First-principles data

Task: estimate the PBEsol result for monoclinic ordered PdGe0.125Si0.875 (space group Pm) (on the lattice of Ni8GeSi7).
Answer: average DOS within approximately ±0.4 eV of the Fermi level 0.207 states/eV per atom

Q: What does PBEsol give for Zn2SSe (space group P3m1) (-1.5% uniaxial strain along [11-20])?
A: The hole effective mass (harmonic mean over directions) is 0.359 m_0, the strain-induced change in total energy is 1.360 meV atom⁻¹ and the uniaxial stress (tension positive) is -1.306 GPa.